We ran r²SCAN on KNbO2(OH)2 (Ama2) and found that its energy of formation is -2.10 eV per atom.
We ran r²SCAN on Ga4Si3O8 (P-1) and found that its energy of formation is -2.06 eV per atom.
When Cs2SiTe4 (C2/m) is calculated with r²SCAN+rVV10, the energy of formation is -0.75 eV per atom.
We ran PBE on K3I2 (P-3m1) and found that its energy of formation is -1.16 eV per atom.